Computed values

We ran DLPNO-CCSD(T)/CBS//B3LYP-D4 plus ωB97M-V/SMD solvation on the step Si(NH2)3(N(SiH3)2) + H2O2 → Si(NH2)3(OOH) + SiH3(NHSiH3) in aqueous medium (1 M undissociated species in pure water, implicit solvent only) (remark: checked against only a few measurements) and found that its ΔG of reaction (25 °C) is -25.8 kJ mol⁻¹.
We ran LAK ΔSCF on r²SCAN geometries on an In atom (with a share of the trapped electrons; neighbours O at 2.09, 2.15, 2.22 and 2.28 Å; nearest metal In at 2.68 Å; 4.54 Å from the defect) at an O vacancy holding one H (charge -1; as H on metal; the missing O was bonded to 1 In, 1 Ga and 1 Zn; nearest metals Ga at 1.8 Å, Zn at 1.9 Å, In at 2.6 Å, Ga at 2.8 Å and Ga at 3.4 Å) in underdense amorphous InGaZnO4 of density 5.53 g/cm³ (remark: not checked against measurements; a learned potential made the glass; metals trap two of the electrons, and in HSE06 such forms are almost never as stable as charge +1; without the cell's charged background, about 0.2 eV higher per unit of positive charge) and found that its In 3d core-level binding energy shift relative to the In average in the defect-free film is -0.26 eV.
We ran r²SCAN molecular dynamics on one impact of a neutral 50 eV Ar atom on initially clean buckled-dimer Si(100)-p(2×2) with 13.5 F atoms added per nm² (incident at 75° from the normal, on a line that passes 1.42 Å from F 0.9 Å above the top and 1.69 Å from F 0.3 Å above the top, slab at 0 K, depths below the host's highest atom, negative above it) (remark: one trajectory, not a mean) and found that its potential energy change at 149.1 fs is 2.96 eV and its potential energy change at 191.4 fs is 2.33 eV.
When solid Ca(C2H12B2N)2(dme) (C2H12B2N has SMILES [BH3-][N+]([BH3-])(C)C) (crystal of discrete molecules packed in P-1, 4 f.u. in the primitive cell) is calculated with r²SCAN+rVV10//rev-vdW-DF2 (remark: the same calculation in rev-vdW-DF2 missed its lab check on differences between like compounds), the static energy of sublimation ΔE_sub, phonons and molecular vibrations excluded is 122.8 kJ mol⁻¹ and the latent heat of sublimation at 298 K, estimated by subtracting 2RT from the static energy is 117.9 kJ mol⁻¹.